LAK on r2SCAN geometries gives an O atom (bonded to 1 In, 2 Ga and 1 Zn; 3.11 Å from the defect) at interstitial H (charge -1; as H on metal; nearest metals Zn at 1.7 Å, Zn at 1.7 Å, Ga at 2.5 Å, Zn at 3.0 Å and Ga at 3.2 Å) in a-InGaZnO (In:Ga:Zn = 1:1:2) (remark: such values missed their lab check; a learned potential made the glass; usually not the lowest form at this charge) a ¹⁷O quadrupolar coupling constant C_Q of 2.89 MHz.
r2SCAN predicts that an O atom (bonded to 1 Ga and 2 Zn; 3.65 Å from the defect) at interstitial H (charge +1; as a hydroxyl; nearest metals Zn at 2.3 Å, In at 2.5 Å, Zn at 2.8 Å, In at 2.9 Å and Zn at 3.1 Å) in melt-quenched amorphous InGaZnO4 (quench rate 270 K/ps) (remark: such values missed their lab check; a learned potential made the glass) has a ¹⁷O quadrupolar coupling constant C_Q of 4.85 MHz and a quadrupolar asymmetry parameter ηQ of 0.86.